Calculated properties

At the r²SCAN level, CdAlRhS4 (cadmium aluminum rhodium sulfide) (P4122) shows an average electron effective mass of 0.94 m_e.
According to r²SCAN, the Mg-Ni-Al compound MgNiAl (Pnma) has a density of states at the Fermi energy of 0.42 per eV per atom.